Simulation summary

r2SCAN gives hexagonal ScNb<sub>3</sub>B<sub>8</sub> (space group P6/mmm, #191) a D<sub>calc</sub> of 6.05 g/cm3, a decomposition energy (negative if stable) of -61 meV atom⁻¹, an atomization energy per atom of 6.92 eV per atom and a density of states at the Fermi energy of 0.23 per eV per atom. r2SCAN+rVV10 predicts that orthorhombic Tl<sub>2</sub>HgI<sub>4</sub> (space group Pnma, #62) has a D<sub>calc</sub> of 6.37 g/cm3, a decomposition energy (negative if stable) of 53 meV atom⁻¹ and an atomization energy per atom of 2.13 eV per atom. r2SCAN gives tetragonal Cu<sub>2</sub>AuVS<sub>4</sub> (space group P-42m, #111) a D<sub>calc</sub> of 4.96 g/cm3, a decomposition energy (negative if stable) of 45 meV atom⁻¹ and an atomization energy per atom of 4.05 eV per atom. PBEsol predicts that monoclinic KVMoO<sub>6</sub> (space group P2<sub>1</sub>, #4) has a D<sub>calc</sub> of 3.78 g/cm3. r2SCAN predicts that cubic Ag<sub>3</sub>NbTe<sub>4</sub> (space group P-43m, #215) has a D<sub>calc</sub> of 5.80 g/cm3 and an atomization energy per atom of 3.32 eV per atom. r2SCAN+rVV10 predicts that tetragonal RbAuCl<sub>2</sub> (space group I-42m, #121) has a D<sub>calc</sub> of 5.08 g/cm3, a decomposition energy (negative if stable) of 36 meV atom⁻¹ and an atomization energy per atom of 3.14 eV per atom. r2SCAN+D4 gives tetragonal PCl<sub>4</sub> (space group P-42<sub>1</sub>m, #113) a D<sub>calc</sub> of 2.07 g/cm3. r2SCAN predicts that orthorhombic Y<sub>2</sub>Co<sub>3</sub> (space group Cmce, #64) has a D<sub>calc</sub> of 6.52 g/cm3, a decomposition energy (negative if stable) of 14 meV atom⁻¹, an atomization energy per atom of 4.60 eV per atom and a density of states at the Fermi energy of 0.68 per eV per atom. PBE predicts that tetragonal ZnBeO<sub>2</sub> (space group P4<sub>1</sub>2<sub>1</sub>2, #92) has a D<sub>calc</sub> of 4.59 g/cm3 and an atomization energy per atom of 4.80 eV per atom. r2SCAN+rVV10 gives triclinic InReO<sub>4</sub>F<sub>2</sub> (space group P-1, #2) a D<sub>calc</sub> of 5.81 g/cm3, a decomposition energy (negative if stable) of 0 meV atom⁻¹ and an atomization energy per atom of 5.06 eV per atom. r2SCAN predicts that YbBe2As2 (space group P-3m1) has a D<sub>calc</sub> of 6.58 g/cm3, a decomposition energy (negative if stable) of -116 meV atom⁻¹, an atomization energy per atom of 3.83 eV per atom and a density of states at the Fermi energy of 0.20 per eV per atom. r2SCAN+rVV10 gives tetragonal TaAs (space group I4<sub>1</sub>md, #109) a D<sub>calc</sub> of 12.35 g/cm3, a decomposition energy (negative if stable) of -65 meV atom⁻¹, an atomization energy per atom of 6.36 eV per atom and a density of states at the Fermi energy of 0.04 per eV per atom.